DFT results

With DFT-PBEsol, we obtain for Ag2PdSn [Pm] (-1.5% biaxial strain in the (100) plane, other dimensions held) an average DOS within approximately ±0.2 eV of the Fermi level of 0.347 states/eV per atom, a strain energy per atom of 6.902 meV atom⁻¹ and an average in-plane stress (tensile positive) of -4.544 GPa.

Calculations on CdS₂Sn [No. 123] with PBEsol+SOC yield an average DOS within approximately ±0.2 eV of the Fermi level of 0.195 states/eV per atom and a mean carrier speed at the Fermi energy of 6.425 10⁵ m/s.

With DFT-PBEsol, we obtain for N₂ScTi [No. 59] an average DOS within approximately ±0.2 eV of the Fermi level of 0.300 states/eV per atom.

With DFT-PBE, we obtain for MoN₂Nb [No. 164] an average DOS within approximately ±0.2 eV of the Fermi level of 0.412 states/eV per atom and a mean carrier speed at the Fermi energy of 5.888 10⁵ m/s.

With PW91, we obtain for Sr2HfMnO6 [P4/mmm] (remark: not the ground state; doubtful) an average DOS within approximately ±0.2 eV of the Fermi level of 0.103 states/eV per atom and a near-EF spin polarization of 90.86 %.

Calculations on K2NiF4-type CrO₄Sr₂ with DFT-PBE yield an average DOS within approximately ±0.2 eV of the Fermi level of 0.395 states/eV per atom, a near-EF spin polarization of 98.60 % and a largest local magnetic moment (spin contribution) of 1.581 μ_B.

Calculations on Li2MgMnPd4 [R-3m] (-1.2% biaxial strain in the (0001) plane) with DFT-PBEsol yield an average DOS within approximately ±0.2 eV of the Fermi level of 0.248 states/eV per atom, a near-EF spin polarization of -3.40 %, a largest local magnetic moment (spin contribution) of 3.802 μ_B, a strain energy per atom of 3.021 meV atom⁻¹ and an average in-plane stress (tensile positive) of -2.781 GPa.

Calculations on TaWN2 [P-6m2] (-0.75% biaxial strain in the (10-10) plane) with DFT-PBEsol yield an average DOS within approximately ±0.2 eV of the Fermi level of 0.400 states/eV per atom, a mean carrier speed at the Fermi energy of 5.780 10⁵ m/s, a strain energy per atom of 3.109 meV atom⁻¹ and an average in-plane stress (tensile positive) of -6.204 GPa.

With DFT (LDA), we obtain for CoNiPtSi₆ [No. 107] an average DOS within approximately ±0.2 eV of the Fermi level of 0.169 states/eV per atom.

Calculations on CVW [No. 31] (-1.6% uniaxial deformation along [100]) with DFT-PBE yield an average DOS within approximately ±0.2 eV of the Fermi level of 0.538 states/eV per atom, a strain energy per atom of 3.783 meV atom⁻¹ and a tension-positive uniaxial stress of -6.338 GPa.

With DFT-PBE, we obtain for GaH₂Te₂Y [No. 25] an average DOS within approximately ±0.2 eV of the Fermi level of 0.199 states/eV per atom.

Calculations on Pb₂Te₃Zn [No. 139] with DFT-PBE (remark: doubtful) yield an average DOS within approximately ±0.2 eV of the Fermi level of 0.085 states/eV per atom.

With revTPSS, we obtain for γ-TiAl [P4/mmm] an average DOS within approximately ±0.2 eV of the Fermi level of 0.854 states/eV per atom and a mean carrier speed at the Fermi energy of 3.886 10⁵ m/s.

Calculations on La2PtCdGe2 [P-6m2] with DFT-PBEsol (remark: doubtful) yield an average DOS within approximately ±0.2 eV of the Fermi level of 0.419 states/eV per atom.

Calculations on Mo₃N₄Ti [No. 166] with DFT-PBE yield an average DOS within approximately ±0.2 eV of the Fermi level of 0.551 states/eV per atom.

Calculations on CNTaW [No. 8] with DFT-PBE yield an average DOS within approximately ±0.2 eV of the Fermi level of 0.095 states/eV per atom.

With DFT-PBE, we obtain for NbSi₄V [No. 22] (P = 2.5 GPa) an average DOS within approximately ±0.2 eV of the Fermi level of 0.412 states/eV per atom.

With DFT-PBEsol, we obtain for Fe₃NiO₄ [No. 47] (+2% biaxial strain in (001), no Poisson relaxation) (remark: doubtful) an average DOS within approximately ±0.2 eV of the Fermi level of 1.024 states/eV per atom, a near-EF spin polarization of -49.44 % and a strain energy per atom of 30.91 meV atom⁻¹.

Calculations on inverse Heusler Fe₂NiSi (P = 20 GPa) with DFT (LDA) yield an average DOS within approximately ±0.2 eV of the Fermi level of 1.143 states/eV per atom, a mean carrier speed at the Fermi energy of 2.326 10⁵ m/s, a near-EF spin polarization of -45.55 % and a largest local magnetic moment (spin contribution) of 2.133 μ_B.

With DFT (LDA), we obtain for D022 titanium trialuminide an average DOS within approximately ±0.2 eV of the Fermi level of 0.445 states/eV per atom and a mean carrier speed at the Fermi energy of 4.508 10⁵ m/s.

Calculations on ordered Hf₀.₅Zr₀.₅Si [No. 26] (under biaxial strain of +1.6% in the (010) plane) with DFT-PBE yield an average DOS within approximately ±0.2 eV of the Fermi level of 0.254 states/eV per atom, a strain energy per atom of 8.091 meV atom⁻¹ and an average in-plane stress (tensile positive) of 4.547 GPa.

Calculations on C₃Ge₂PbSi₄ [No. 160] with rev-vdW-DF2 yield an average DOS within approximately ±0.2 eV of the Fermi level of 0.137 states/eV per atom.

With PBE+D3(BJ), we obtain for NbReS₄ [No. 187] an average DOS within approximately ±0.2 eV of the Fermi level of 0.711 states/eV per atom, a near-EF spin polarization of 9.70 %, a largest local magnetic moment (spin contribution) of 0.212 μ_B, a Hill shear modulus of 27.44 GPa, a Hill Young's modulus EH of 67.76 GPa and an elastic stiffness constant C11 of 123.1 GPa.

With DFT (LDA), we obtain for Ag₂H₆Li [No. 150] (under biaxial strain of -1.5% in the (101̄0) plane) an average DOS within approximately ±0.2 eV of the Fermi level of 0.110 states/eV per atom, a strain energy per atom of 1.163 meV atom⁻¹ and an average in-plane stress (tensile positive) of -1.518 GPa.

With DFT-PBE, we obtain for Li₂PbSe₄Si [No. 25] (P = 2 GPa) an average DOS within approximately ±0.2 eV of the Fermi level of 0.260 states/eV per atom.

With optB88-vdW, we obtain for Cl₂PtSb₂Zr [No. 10] (lattice fixed to that of ZrPtAs₂Cl₂) (remark: doubtful) an average DOS within approximately ±0.2 eV of the Fermi level of 0.271 states/eV per atom.

Calculations on AgAs [No. 194] with DFT-PBE yield an average DOS within approximately ±0.2 eV of the Fermi level of 0.461 states/eV per atom and a mean carrier speed at the Fermi energy of 6.864 10⁵ m/s.

With DFT-PBE, we obtain for HfMo3N4 [P-3m1] (-3% biaxial strain in the (0001) plane) an average DOS within approximately ±0.2 eV of the Fermi level of 0.359 states/eV per atom, a strain energy per atom of 38.39 meV atom⁻¹ and an average in-plane stress (tensile positive) of -20.17 GPa.

Calculations on HfMoN₄W₂ [No. 164] (under biaxial strain of -1.2% in the (112̄0) plane) with DFT-PBEsol yield an average DOS within approximately ±0.2 eV of the Fermi level of 0.344 states/eV per atom, a strain energy per atom of 7.161 meV atom⁻¹ and an average in-plane stress (tensile positive) of -9.185 GPa.

Calculations on Fe₆GaSn [No. 123] (P = 10 GPa) with DFT-PBEsol yield an average DOS within approximately ±0.2 eV of the Fermi level of 0.552 states/eV per atom, a near-EF spin polarization of -58.89 % and a largest local magnetic moment (spin contribution) of 2.277 μ_B.

With WC, we obtain for CoGa₅Y [No. 123] an average DOS within approximately ±0.2 eV of the Fermi level of 0.293 states/eV per atom.

Calculations on CsLuCuO3 [Imm2] with DFT (LDA) yield an average DOS within approximately ±0.2 eV of the Fermi level of 0.223 states/eV per atom.